DFT results

| crystal | symmetry | system | method | remark | result | experiment |
|---|---|---|---|---|---|---|
| BaLa2V5 | P63/mmc | - | DFT-PBE | - | largest local magnetic moment (spin contribution) 1.500 Bohr magnetons | - |
| MnO (manganous oxide) | R-3m, rhombohedral | - | DFT-PBE | - | largest local magnetic moment (spin contribution) 4.322 Bohr magnetons | ordered moment 4.7 μB (NaCl type, rhombohedrally distorted, for Mn) |
| GeCrTe3 | - | sheet | DFT-PBE | - | largest local magnetic moment (spin contribution) 2.986 Bohr magnetons | - |
| V7Ni6B8 | P6/m, hexagonal | - | DFT-PBE | - | largest local magnetic moment (spin contribution) 0.000 Bohr magnetons | - |
| K2CdFeF6 | P4/mmm | - | PBE+U | - | largest local magnetic moment (spin contribution) 3.770 Bohr magnetons | - |
| SrFeGe | Cmcm | - | DFT-PBE | - | largest local magnetic moment (spin contribution) 2.610 Bohr magnetons | - |
| Rb4MnO4 | P-1, triclinic | - | DFT-r2SCAN | - | largest local magnetic moment (spin contribution) 2.700 Bohr magnetons | - |
| Li4TlCrO4 | Fmm2 | - | PBE+U | - | largest local magnetic moment (spin contribution) 2.920 Bohr magnetons | - |
| CsFeMo2O8 | P-3m1, trigonal | - | DFT-r2SCAN | - | largest local magnetic moment (spin contribution) 4.150 Bohr magnetons | - |
| Y3Cr5GeO14 | P3 | - | PBE+U | - | largest local magnetic moment (spin contribution) 2.960 Bohr magnetons | - |
| TiMo2ReS8 | P-6m2, hexagonal | - | DFT (LDA) | - | largest local magnetic moment (spin contribution) 0.004 Bohr magnetons | - |
| Gd2Au2Sn | P4/mbm | - | PBE+U | - | largest local magnetic moment (spin contribution) 6.930 Bohr magnetons | - |
| pyrophanite (manganese metatitanate) | R-3, rhombohedral | sheared by +2.25% between the [1-100] and [11-20] axes | DFT-PBE | - | largest local magnetic moment (spin contribution) 4.306 Bohr magnetons; energy difference ΔE with respect to the unstrained lattice 1.234 meV atom⁻¹; stress in shear 1.609 GPa | unstrained MnTiO3 (trigonal, R-3): ordered moment 4.55 μB (for Mn, 4.2 K) |
| TiV4Si3 | I4/mcm, tetragonal | - | DFT-PBE | - | largest local magnetic moment (spin contribution) 0.000 Bohr magnetons | - |
| MnZn | Pm-3m, cubic | - | PW91 | not the ground state | largest local magnetic moment (spin contribution) 3.104 Bohr magnetons | Mn0.50Zn0.50 (alloy, β1, CsCl type, Pm-3m): ordered moment 3.4 μB (for Mn, canted, total Mn moment, neutron diffraction) |
| RbVFeO6 | Imma, orthorhombic | - | DFT (LDA) | - | largest local magnetic moment (spin contribution) 1.632 Bohr magnetons | - |